Calculated properties

CdInAsS (space group #160) was studied in r2SCAN with spin-orbit coupling, where its VB-edge spin splitting Δv from r2SCAN equals 0.000 meV, its linear-in-k spin-splitting parameter of the valence band edge from r²SCAN equals 0.02 eV Å, its Rashba-like share of the spin pattern at the top of the valence band (r2SCAN meta-GGA) equals 0.00 %, its r²SCAN spin-splitting energy ΔE at the CBM equals 0.000 meV and its r2SCAN k-linear spin-splitting coefficient at the CBM equals 0.17 eV Å.
Within r2SCAN with spin-orbit coupling, AgZnGaTe₃ (space group #8) is found to have a VB-edge spin splitting Δv from r2SCAN of 11 meV, a linear-in-k spin-splitting parameter of the valence band edge from r²SCAN of 0.30 eV Å, a Rashba-like share of the spin pattern at the top of the valence band (r2SCAN meta-GGA) of 90 %, a fraction of the valence-band-edge spin texture along a single axis (r2SCAN) of 52 % and an overall uniaxial spin fraction at the valence band maximum in r²SCAN of 52 %.
Within r2SCAN with spin-orbit coupling, sillenite-type Bi₁₂GeO₂₀ is found to have a VB-edge spin splitting Δv from r2SCAN of 1 meV, a r²SCAN spin-splitting energy ΔE at the CBM of 179 meV and a valley splitting at the valence band maximum (r2SCAN) of 0.000 meV.
Within r2SCAN with spin-orbit coupling, Pb2MgTeO6 (space group Fm-3m) is found to have a VB-edge spin splitting Δv from r2SCAN of 0.000 meV, a linear-in-k spin-splitting parameter of the valence band edge from r²SCAN of 0.00 eV Å, a Rashba-like share of the spin pattern at the top of the valence band (r2SCAN meta-GGA) of 0.00 %, a r²SCAN spin-splitting energy ΔE at the CBM of 0.000 meV and a r2SCAN k-linear spin-splitting coefficient at the CBM of 0.00 eV Å.
CuPtPS₂ (space group #36) was studied in r2SCAN with spin-orbit coupling, where its VB-edge spin splitting Δv from r2SCAN equals 0.000 meV, its linear-in-k spin-splitting parameter of the valence band edge from r²SCAN equals 0.14 eV Å, its Rashba-like share of the spin pattern at the top of the valence band (r2SCAN meta-GGA) equals 84 %, its fraction of the valence-band-edge spin texture along a single axis (r2SCAN) equals 87 % and its overall uniaxial spin fraction at the valence band maximum in r²SCAN equals 87 %.
Pb3TiO5 (space group P21) was studied in r2SCAN with spin-orbit coupling, where its VB-edge spin splitting Δv from r2SCAN equals 8 meV, its linear-in-k spin-splitting parameter of the valence band edge from r²SCAN equals 0.17 eV Å, its Rashba-like share of the spin pattern at the top of the valence band (r2SCAN meta-GGA) equals 18 %, its fraction of the valence-band-edge spin texture along a single axis (r2SCAN) equals 100 % and its overall uniaxial spin fraction at the valence band maximum in r²SCAN equals 100 %.
SrHgS2 (space group R-3m) was studied in r2SCAN with spin-orbit coupling, where its VB-edge spin splitting Δv from r2SCAN equals 0.000 meV, its linear-in-k spin-splitting parameter of the valence band edge from r²SCAN equals 0.00 eV Å, its Rashba-like share of the spin pattern at the top of the valence band (r2SCAN meta-GGA) equals 0.00 %, its r²SCAN spin-splitting energy ΔE at the CBM equals 0.000 meV and its r2SCAN k-linear spin-splitting coefficient at the CBM equals 0.00 eV Å.
Within r2SCAN with spin-orbit coupling, ScSbTe3 (space group R3m) is found to have a VB-edge spin splitting Δv from r2SCAN of 200 meV, a linear-in-k spin-splitting parameter of the valence band edge from r²SCAN of 2.47 eV Å, a Rashba-like share of the spin pattern at the top of the valence band (r2SCAN meta-GGA) of 100 %, a fraction of the valence-band-edge spin texture along a single axis (r2SCAN) of 50 % and an overall uniaxial spin fraction at the valence band maximum in r²SCAN of 50 %.
ordered Mg₀.₂₅Cd₀.₇₅Te (space group #38) was studied in r2SCAN with spin-orbit coupling, where its VB-edge spin splitting Δv from r2SCAN equals 0.000 meV, its linear-in-k spin-splitting parameter of the valence band edge from r²SCAN equals 0.09 eV Å, its Rashba-like share of the spin pattern at the top of the valence band (r2SCAN meta-GGA) equals 60 %, its fraction of the valence-band-edge spin texture along a single axis (r2SCAN) equals 99 % and its overall uniaxial spin fraction at the valence band maximum in r²SCAN equals 95 %.
Tl3TaSe2S2 (space group Fmm2) was studied in r2SCAN with spin-orbit coupling, where its VB-edge spin splitting Δv from r2SCAN equals 13 meV, its linear-in-k spin-splitting parameter of the valence band edge from r²SCAN equals 0.40 eV Å, its Rashba-like share of the spin pattern at the top of the valence band (r2SCAN meta-GGA) equals 62 %, its fraction of the valence-band-edge spin texture along a single axis (r2SCAN) equals 99 % and its overall uniaxial spin fraction at the valence band maximum in r²SCAN equals 99 %.
ordered ZnTe₀.₈S₀.₂ (space group #44) was studied in r2SCAN with spin-orbit coupling, where its VB-edge spin splitting Δv from r2SCAN equals 0.000 meV, its linear-in-k spin-splitting parameter of the valence band edge from r²SCAN equals 0.18 eV Å, its Rashba-like share of the spin pattern at the top of the valence band (r2SCAN meta-GGA) equals 22 %, its fraction of the valence-band-edge spin texture along a single axis (r2SCAN) equals 92 % and its overall uniaxial spin fraction at the valence band maximum in r²SCAN equals 85 %.
Within r2SCAN with spin-orbit coupling, RbSbF₅ (space group #1) is found to have a VB-edge spin splitting Δv from r2SCAN of 1 meV, a linear-in-k spin-splitting parameter of the valence band edge from r²SCAN of 0.04 eV Å, a Rashba-like share of the spin pattern at the top of the valence band (r2SCAN meta-GGA) of 0.00 %, a r²SCAN spin-splitting energy ΔE at the CBM of 0.000 meV and a r2SCAN k-linear spin-splitting coefficient at the CBM of 0.03 eV Å.
Within r2SCAN with spin-orbit coupling, La₃CuSiS₇ (space group #173) is found to have a VB-edge spin splitting Δv from r2SCAN of 20 meV, a r²SCAN spin-splitting energy ΔE at the CBM of 0.000 meV and a valley splitting at the valence band maximum (r2SCAN) of 20 meV.
antifluorite rubidium telluride (space group #225) was studied in r2SCAN with spin-orbit coupling, where its VB-edge spin splitting Δv from r2SCAN equals 0.000 meV, its Rashba parameter at the VBM (r2SCAN) equals 0.00 eV Å, its r²SCAN spin-splitting energy ΔE at the CBM equals 0.000 meV, its r²SCAN conduction-band-edge Rashba constant equals 0.00 eV Å and its valley splitting at the valence band maximum (r2SCAN) equals 0.000 meV.